First-principles data

When the etch step (*O)3Si(CH3) + HF(g) + H2O(g) → (*O)2SiF(CH3) + *OH + H2O(g) (HF breaking the Si-O back bond, with H2O as the proton's relay) on Si-CH3-terminated α-cristobalite SiO2(101) at 4.9 groups nm⁻² (simulation box with 1.63 nm² in-plane area) is calculated with rev-vdW-DF2//r2SCAN+rVV10 (remark: r2SCAN+rVV10 missed its lab check on barriers; a better way to the gas may need less), the overall barrier (largest rise from any state to a later one, desorption included) is 1.49 eV.